PBEsol, with HSE06's band energies run on ZnGeN2 [I-42d], carriers: electrons finished: acoustic phonons' share of the electrons' resistance, to the nearest 5% = 5 %, electrons' density-of-states mass on HSE06's bands = 0.21 mₑ
PBEsol, with HSE06's band energies run on CuAlTe2 [P-4m2], carriers: electrons finished: acoustic phonons' share of the electrons' resistance, to the nearest 5% = 5 %, electrons' density-of-states mass on HSE06's bands = 0.44 mₑ
PBEsol, with HSE06's band energies run on CuHgZnAlS4 [I-4], carriers: electrons finished: acoustic phonons' share of the electrons' resistance, to the nearest 5% = 5 %, electrons' density-of-states mass on HSE06's bands = 0.21 mₑ
PBEsol, with HSE06's band energies run on YInN2 [R-3m], carriers: electrons finished: acoustic phonons' share of the electrons' resistance, to the nearest 5% = 0.00 %, electrons' density-of-states mass on HSE06's bands = 0.20 mₑ
PBEsol, with HSE06's band energies run on Rb2Sn2S3 [I213] finished: acoustic phonons' share of the electrons' resistance, to the nearest 5% = 5 %, momentum relaxation time of electrons = 18 fs, electron mobility from full matrix elements, along the best axis = 40 cm²/(V s), size of the Seebeck coefficient with 10¹⁸ electrons per cm³, by that model = 420 μV/K, electrons' density-of-states mass on HSE06's bands = 0.86 mₑ, acoustic phonons' share of the holes' resistance, to the nearest 5% = 0.00 %
PBEsol, with HSE06's band energies run on LuBiO3 [R-3], carriers: electrons finished: acoustic phonons' share of the electrons' resistance, to the nearest 5% = 5 %, electrons' density-of-states mass on HSE06's bands = 1.05 mₑ
PBEsol, with HSE06's band energies run on LiHoS2 [Fd-3m] finished: acoustic phonons' share of the electrons' resistance, to the nearest 5% = 5 %, momentum relaxation time of electrons = 17 fs, electron mobility from full matrix elements, along the best axis = 66 cm²/(V s), size of the Seebeck coefficient with 10¹⁸ electrons per cm³, by that model = 400 μV/K, electrons' density-of-states mass on HSE06's bands = 0.70 mₑ, weighted electron mobility, the mobility times the density-of-states mass to the power 3/2 = 39 cm²/(V s)
PBEsol, with HSE06's band energies run on GeSi3C4 [P-4m2], carriers: electrons finished: acoustic phonons' share of the electrons' resistance, to the nearest 5% = 30 %, electrons' density-of-states mass on HSE06's bands = 0.47 mₑ
PBEsol, with HSE06's band energies run on 3R-AgInO2 finished: acoustic phonons' share of the electrons' resistance, to the nearest 5% = 0.00 %, momentum relaxation time of electrons = 73 fs, electron mobility from full matrix elements, along the best axis = 470 cm²/(V s), size of the Seebeck coefficient with 10¹⁸ electrons per cm³, by that model = 300 μV/K, electrons' density-of-states mass on HSE06's bands = 0.33 mₑ, electron mobility in the basal plane, where the crystal is tetragonal, trigonal or hexagonal = 330 cm²/(V s)
PBEsol, with HSE06's band energies run on TlYSe2 [R-3m], carriers: electrons finished: acoustic phonons' share of the electrons' resistance, to the nearest 5% = 10 %, electrons' density-of-states mass on HSE06's bands = 3.12 mₑ
PBEsol, with HSE06's band energies run on Cd3ZnTe4 [I-42m] finished: acoustic phonons' share of the electrons' resistance, to the nearest 5% = 0.00 %, momentum relaxation time of electrons = 95 fs, electron mobility from full matrix elements, along the best axis = 1500 cm²/(V s), size of the Seebeck coefficient with 10¹⁸ electrons per cm³, by that model = 200 μV/K, electrons' density-of-states mass on HSE06's bands = 0.11 mₑ, acoustic phonons' share of the holes' resistance, to the nearest 5% = 5 %
PBEsol, with HSE06's band energies run on CdZn3Te4 [I-42m], carriers: electrons finished: acoustic phonons' share of the electrons' resistance, to the nearest 5% = 5 %, electrons' density-of-states mass on HSE06's bands = 0.11 mₑ
PBEsol, with HSE06's band energies run on CuAlS2 [P-42c] finished: acoustic phonons' share of the electrons' resistance, to the nearest 5% = 5 %, momentum relaxation time of electrons = 91 fs, electron mobility from full matrix elements, along the best axis = 600 cm²/(V s), size of the Seebeck coefficient with 10¹⁸ electrons per cm³, by that model = 270 μV/K, electrons' density-of-states mass on HSE06's bands = 0.26 mₑ, electron mobility in the basal plane, where the crystal is tetragonal, trigonal or hexagonal = 600 cm²/(V s)